Computed values

| Formula | Space group | Functional | Result |
|---|---|---|---|
| tetragonal TiRuCu2 | P4/mmm, tetragonal | DFT-r2SCAN | density 8.889 g/cm^3; mean distance to the closest neighbouring atom 2.505 Å; lattice constant a 3.543 Å; c 4.109 Å; ⟨d⟩ from the Cu site to its 12 NNs 2.643 Å |
| orthorhombic GaAl2BAs4 | Pmm2, orthorhombic | GFN1-xTB (tight binding) | bulk elastic modulus 77 GPa |